Computed values

According to HSE06 hybrid DFT, MgCdPb2As4 (I-4) (on the lattice of MgCdPb2P4) has a calculated minimum direct band gap of 0.365 eV. At the rSCAN level, GaAl<sub>4</sub>N<sub>5</sub> (I4/m, #87) shows a calculated minimum direct band gap of 4.489 eV. At the DD-r2SCANH level, In2Al2P3As (P-4m2) (+1.5% uniaxial strain along [110]) shows a calculated minimum direct band gap of 2.086 eV. At the HSEsol level, Mg<sub>2</sub>ZnO<sub>3</sub> (I4/mmm, #139) shows a calculated minimum direct band gap of 5.088 eV.